Computed values

[r2SCAN-D4//PBE0-D3(BJ)] gas-phase reaction TaCl4(OPh) → TaCl4 + OPh (remark: not checked against measurements): bond dissociation enthalpy (BDE) at 298 K = 308.4 kJ mol⁻¹
[PBE0-D3(BJ) on r2SCAN+rVV10 geometries] hydrogenated amorphous silicon nitride (a-SiN:H, 20 at.% H, Si₄₄N₆₂H₂₆ supercell), reaction Si-H + H2O → Si-OH + H2 of one molecule with one Si-H bond, evaluated at one typical 1.48 Å bond, with the attacked Si centre forming one Si–H bond (1.48 Å) and three Si–N bonds (1.73, 1.74, 1.81 Å), and the displaced H linked to 1 Si (remark: the same calculation in r2SCAN+rVV10 missed its lab check on reaction energies; the glass is a bond-switching model): energy of reaction (referenced to the free gas and pristine glass, with the byproduct desorbed to the gas phase, negative when favorable) = -0.92 eV
[r2SCAN+rVV10] TiO₂ (anatase) with mixed substitutional and interstitial Ga doping (3 in place of Ti and 1 interstitial per 16 f.u.), minimum-energy configuration among those examined, symmetry P1, at zero applied stress (remark: not checked against measurements): ECN of Ga = 5.6, maximum oxygen offset with respect to its site in the ideal structure = 0.30 Å
[ωB97X-D3(BJ)] gaseous GaMe2(OMe), name: methoxodimethylgallium: center–ligand internuclear distance R(Ga–C) = 1.954 Å, distance between the gallium and oxygen atoms = 1.798 Å, ∠C–Ga–C = 131 degrees, narrowest C–Ga–O angle = 113 degrees, largest ∠C–Ga–O = 116 degrees
[DLPNO-CCSD(T)/CBS//B3LYP-D4 plus ωB97M-V/SMD solvation] the aqueous cleavage of the Si-N bond of Si(NH2)2(OH)-NHSiH3 (a cluster model of silicon nitride) by HCl, 3 further explicit waters, etchant at 1 mol/L, its parts already together, associative path (remark: this method missed its lab check; the change with temperature is unreliable; probably overstates the barrier, as another protonated group would leave first; ωB97M-V's Si-N barriers are far below those from measured etch rates): lg(k/s⁻¹) per bond from Eyring theory at 80 °C and c(preassociated etchant) = 1 mol/L = -3.7
[DFT-r2SCAN] AlN, Si–C defect pair (Si_Al–C_N), charge state 0: mean Bader charge on 3 N atoms at 2.3 Å from the defect centre = -2.38 e, mean Bader charge on 3 Al atoms at 2.4 Å from the defect centre = 2.37 e, Al Bader charge (one atom, 2.9 Å from the defect center) = 2.40 e, mean Bader charge on 4 Al atoms at 3.2 Å from the defect centre = 2.40 e, mean Bader charge on 2 N atoms at 3.3 Å from the defect centre = -2.40 e, mean Bader charge on 2 Al atoms at 3.6 Å from the defect centre = 2.40 e
[r2SCAN-D4/SMD//B3LYP-D4] aqueous cleavage of the Si-N bond of Si(NH2)2F-NHSiH3 (a cluster model of silicon nitride) by acetic acid, microsolvated by 3 extra waters, 1 mol/L etchant, associative route (remark: this method missed its lab check): ΔG(separated reactants → product complex) at 25 °C = -49.1 kJ mol⁻¹
[rev-vdW-DF2//r2SCAN+rVV10] OH-terminated amorphous Al₂O₃ (7.2 OH nm⁻²), reaction [C4H10O3P]* + Ru(tmm)(CO)3 → [C4H10O3P]Ru(tmm)(CO)2* + CO (Ru(tmm)(CO)3 = tricarbonyl(trimethylenemethane)ruthenium) at a full inhibitor layer of butylphosphonic acid (bound by BuPO3H2 + OH* → PC4H10O3* + H2O; 5.4 per nm²), less one molecule per cell,, 1.11 nm² of surface per supercell (remark: not checked against measurements; one patch of a glass that a learned potential made; the reference layer relaxed to a lower form; the slab has a lower form): apparent activation energy relative to the separated reactants = 1.20 eV, activation energy from the adsorbed state = 1.73 eV, reaction energy to the adsorbed products, relative to the separated reactants = 1.06 eV, ΔE_rxn (separated reactants → separated products) = 1.33 eV
[PBE0-D3(BJ)//ωB97X-D3(BJ)] process e⁻ + V(SH) → V⁻ + SH (DEA, gas phase) (remark: not checked against measurements): 0 K thermochemical threshold energy = 2.83 eV
[HSE06-D3(BJ)//r2SCAN+rVV10] clean Ge(001)-2×1, reaction SiHCl3(g) → SiCl3* + H* (dissociative adsorption) at the two atoms of one dimer (bare Ge and bare Ge), 2.56 nm² cell (remark: not checked against measurements): E_ads of the unreacted molecule (negative = bound) = -0.67 eV, reaction energy relative to the separated reactants = -1.94 eV
[ωB97M-V//PBE0-D3(BJ) in PySCF] the gas-phase reaction TiMe4 + H2O → TiMe3(OH) + CH4 (remark: not checked against measurements): ΔH_rxn at 298 K = -176.3 kJ mol⁻¹
[ωB97M(2)//PBE0-D3(BJ)] gaseous IrF (remark: spin-orbit coupling is treated only roughly): energy of the broken-symmetry singlet relative to the triplet = 31.4 kJ mol⁻¹
[ωB97M-V/SMD//B3LYP-D4 with no outer waters] aqueous [SiF₂(OH)₃]⁻ ion, five-coordinate TBP, S = 0: HOMO energy = -10.849 eV, LUMO energy level (E_LUMO, potentially a diffuse state) = 0.795 eV, solvation free energy (continuum model) = -275.7 kJ mol⁻¹, electric dipole moment μ (centre-of-mass origin) = 5.21 D
[HISS] H_i defect in amorphous In-Ga-Zn oxide, cation ratio In:Ga:Zn = 2:3:1, E_F at the CBM, referenced to ½H₂ (remark: a learned potential made the glass; not checked against measurements): standard deviation over samples of the formation energy at the most stable site, charge +1 = 0.18 eV, inter-sample SD of ΔE_f at the energetically preferred site in the -1 charge state (only the hydride included in the -1 state) = 0.25 eV
[DD-r2SCAN] quartz (SiO₂) in P3₂21, no. 154, H–As defect pair (Hᵢ–As_Si), M_tot = 1 μ_B at q = -1, M_tot = 0 μ_B at q = -2, metastable state at q = -2 (remark: it has rearranged away from the named sites; one charge is never the lowest (negative U); the pair isn't bound at some charges; such values missed their lab check): Franck–Condon energy E_FC in final charge state -1, from the ground-state geometry of initial charge state -2 = 1.28 eV, mean number of phonons emitted (Huang–Rhys factor) on relaxing in charge state -1 from the charge -2 geometry = 52, effective vibrational quantum ħΩ at charge -1 along the generalized coordinate Q between charge states -1 and -2 = 19 meV, Franck–Condon energy E_FC in final charge state -2, from the ground-state geometry of initial charge state -1 = 1.39 eV, mean number of phonons emitted (Huang–Rhys factor) on relaxing in charge state -2 from the charge -1 geometry = 52, effective vibrational quantum ħΩ at charge -2 along the generalized coordinate Q between charge states -1 and -2 = 21 meV
[ωB97M-V//ωB97X-D3(BJ)] process e⁻ + InH(OH) → InH⁻ + OH (DEA, gas phase) (remark: not checked against measurements): 0 K thermochemical threshold energy = 2.15 eV